The (100) facet of ordered ZnSn$_{0.5}$Si$_{0.5}$As$_2$ (I$\bar{4}$2m) (14.2 Å film) was studied in r²SCAN, where its surface energy equals 0.9 J/m2. Within PET-OMat-S (machine-learned potential), the (110) facet of Mo$_4$BSi (P4/mcc) (8.1 Å film) is found to have a surface energy of 2.7 J/m2. Sn5Te6 (C2/m) was studied in MS-PBEl, where its density of states within about 0.4 eV of the Fermi level equals 0.498 states/eV per atom. Within BEEF-vdW, the (001) facet of Ti$_8$Zn (I4/mmm) (7.8 Å film) is found to have a density of states within about 0.2 eV of the Fermi level of 1.382 states/eV per atom. Neutral antisite Co on the Nb sublattice in Nb$_4$CoAs (P4/mcc) (24-atom cell) was studied in GGA-PBEsol, where its density of states within about 0.4 eV of the Fermi level equals 0.871 states/eV per atom. Mg2AgAlS4 (I-42m) was studied in GGA-PBEsol (remark: without LO-TO splitting), where its top optical phonon equals 430 cm-1. Within r²SCAN, the (11$\bar{2}$0) facet of Sc$_2$Au$_4$ZnGa (R$\bar{3}$m) (11.5 Å film) is found to have a surface energy of 1.0 J/m2. Within r2SCAN-L, Ge substituting for Si (9-fold site) in MgRh6Si4 (P-6m2) (1 in 12) (remark: doubtful: it includes the strain energy of another functional's geometry) is found to have a substitution energy of 0.9 eV. Within r2SCAN+rVV10, Be substituting for Sb (site 1 of 2) in GeSb2Te4 (R3m) (1 in 8) is found to have a calculated widest gap near the Fermi level of 0.290 eV and a calculated gap between filled and empty levels of 0.000 eV. B20 PtAl (P2$_1$3) was studied in HSE, where its volume equals 14 Å³/atom. Within vdW-DF-cx, Au substituting for Ni (14-fold site) in Ni2Ge (P63/mmc) (1 in 24) (remark: doubtful: it includes the strain energy of another functional's geometry) is found to have a substitution energy of 1.0 eV. Within r2SCAN+D3(BJ), As substituting for S in Cd3SSe2 (Cc) (1 in 6) is found to have a net spin moment of the cell of 1 μB and a largest spin moment on one atom of 0.336 μB. titanium trialuminide (Fmmm) was studied in r²SCAN, where its density of states within about 0.4 eV of the Fermi level equals 0.429 states/eV per atom. The (11$\bar{2}$0) facet of InZnVF$_6$ (P312) (8.0 Å film) was studied in HSE, where its net moment equals 0.2 μB/atom. Cu$_2$NiSiO$_5$ (C2/m) was studied in r²SCAN, where its calculated widest gap near the Fermi level equals 0.582 eV and its calculated gap between filled and empty levels equals 0.582 eV. A neutral S-site vacancy (site 2 of 5) in Hf$_2$TiV$_2$S$_{10}$ (P$\bar{3}$m1) (45-atom cell, from the pure elements) was studied in rVV10, where its defect formation energy equals 2.0 eV.